r²SCAN+rVV10//rev-vdW-DF2 gives Mo(C6H6)2 adspecies on the Si termination of tetragonal MoSi2(112) (remark: the same calculation in rev-vdW-DF2 missed its lab check) an adsorption energy (negative if bound) of -1.14 eV and a formation energy (against Mo(s), CH4(g) and H2(g)) of 14.88 eV.